Calculated properties

We ran r2SCAN meta-GGA on Hf₆NiSn₂ (space group P6̄2m) and found that its plasma frequency ωp is 4.13 eV, its root mean square (RMS) electron velocity on the Fermi surface is 4.62 ×10⁵ m/s, its bulk resistivity × electron mean free path is 13.6 ×10⁻¹⁶ Ω m², its smallest intraband plasma frequency is 1.95 eV, its maximum Drude plasma frequency is 6.60 eV and its ρλ product along the best axis is 5.48 ×10⁻¹⁶ Ω m². We ran r2SCAN meta-GGA on Sb₂Ti₅V (space group P4̄m2) and found that its plasma frequency ωp is 2.40 eV, its root mean square (RMS) electron velocity on the Fermi surface is 1.90 ×10⁵ m/s, its bulk resistivity × electron mean free path is 17.4 ×10⁻¹⁶ Ω m², its smallest intraband plasma frequency is 2.37 eV, its maximum Drude plasma frequency is 2.41 eV and its ρλ product along the best axis is 16.8 ×10⁻¹⁶ Ω m². We ran r2SCAN meta-GGA on Au₆GeSr (space group R3̄m) and found that its plasma frequency ωp is 4.60 eV, its root mean square (RMS) electron velocity on the Fermi surface is 7.27 ×10⁵ m/s, its bulk resistivity × electron mean free path is 18.1 ×10⁻¹⁶ Ω m², its smallest intraband plasma frequency is 3.47 eV, its maximum Drude plasma frequency is 5.07 eV and its ρλ product along the best axis is 15.7 ×10⁻¹⁶ Ω m². When Au₂In₈Pd₃ (space group Cmmm) is calculated with r2SCAN meta-GGA, the plasma frequency ωp is 6.06 eV, the root mean square (RMS) electron velocity on the Fermi surface is 9.64 ×10⁵ m/s, the bulk resistivity × electron mean free path is 13.4 ×10⁻¹⁶ Ω m², the smallest intraband plasma frequency is 5.76 eV, the maximum Drude plasma frequency is 6.52 eV and the ρλ product along the best axis is 11.8 ×10⁻¹⁶ Ω m². We ran r2SCAN meta-GGA on Ge₄PtRh₂ (space group C2/m) and found that its plasma frequency ωp is 4.24 eV, its root mean square (RMS) electron velocity on the Fermi surface is 5.82 ×10⁵ m/s, its bulk resistivity × electron mean free path is 16.9 ×10⁻¹⁶ Ω m², its smallest intraband plasma frequency is 3.04 eV, its maximum Drude plasma frequency is 5.14 eV and its ρλ product along the best axis is 12.1 ×10⁻¹⁶ Ω m². We ran r2SCAN meta-GGA on CrMnNb₂ (space group P4/mmm) and found that its plasma frequency ωp is 5.89 eV, its root mean square (RMS) electron velocity on the Fermi surface is 6.29 ×10⁵ m/s, its bulk resistivity × electron mean free path is 9.43 ×10⁻¹⁶ Ω m², its smallest intraband plasma frequency is 5.86 eV, its maximum Drude plasma frequency is 5.95 eV and its ρλ product along the best axis is 9.42 ×10⁻¹⁶ Ω m². We ran r2SCAN+rVV10 on K4ThPu3S8 (space group R-3m) and found that its plasma frequency ωp is 0.36 eV, its root mean square (RMS) electron velocity on the Fermi surface is 0.43 ×10⁵ m/s, its bulk resistivity × electron mean free path is 199 ×10⁻¹⁶ Ω m², its smallest intraband plasma frequency is 0.21 eV, its maximum Drude plasma frequency is 0.42 eV and its ρλ product along the best axis is 148 ×10⁻¹⁶ Ω m². When InPSbSr₂ (space group P2₁/m) is calculated with r2SCAN+rVV10, the plasma frequency ωp is 1.94 eV, the root mean square (RMS) electron velocity on the Fermi surface is 3.33 ×10⁵ m/s, the bulk resistivity × electron mean free path is 46.8 ×10⁻¹⁶ Ω m², the smallest intraband plasma frequency is 1.56 eV, the maximum Drude plasma frequency is 2.23 eV and the ρλ product along the best axis is 35.3 ×10⁻¹⁶ Ω m².